Simulation summary

[DFT-r2SCAN] BaMg3(CO3)4 in R32, at 600 K: median MFP of heat-carrying phonons = 2.4 nm, median group speed of heat-conducting phonon modes = 2.6 km s⁻¹, median phonon lifetime (heat-carrying modes) = 1.1 ps
[HSE06 + spin-orbit coupling] NZP-type CdZr4(PO4)6, n-type carriers (remark: The electrons are so heavy that they may hop rather than move in bands, which the calculation assumes): thermopower S with 1e+18 carriers/cm³ at 900 K = -764 uV/K, thermopower S with 1e+19 carriers/cm³ at 900 K = -565 uV/K, thermopower S with 1e+20 carriers/cm³ at 900 K = -367 uV/K, thermopower S with 1e+21 carriers/cm³ at 900 K = -172 uV/K
[DFT-r2SCAN] NaLa(CO3)2 in Pmc21, no. 26 (remark: signs depend on the cell's orientation): Pockels coefficient r42 = 3.35 pm/V, Pockels coefficient r23 = 2.97 pm/V, Pockels coefficient r51 = -1.26 pm/V, Pockels coefficient r13 = -0.87 pm/V, Pockels coefficient r33 = -0.48 pm/V
[DFT-r2SCAN] NaBa3NbO6 in R-3c, at 600 K: lattice thermal conductivity = 1.7 W/m-K, isotopically pure lattice thermal conductivity = 1.7 W/m-K, lattice thermal conductivity at a grain size of 100 nm = 1.5 W/m-K, phonon thermal diffusivity = 0.73 mm²/s, volumetric specific heat at constant volume = 2.39 MJ/(m³ K), anharmonic linewidth/frequency (heat-capacity-weighted, %) = 7.0